DFT results

We ran r2SCAN+rVV10 on Be3ZnSTe2Se (Cm) and found that its volume per atom is 20.2 A^3/atom. When a C-for-N substitution (CN) (next to 1 Al and 3 Ga) in InGaAlN3 (P3m1) (16.7% C-doped) is calculated with DFT-r2SCAN (remark: doubtful), the net spin magnetisation per cell is 0.304 μ_B and the largest single-site spin moment (m_max) is 0.087 μ_B.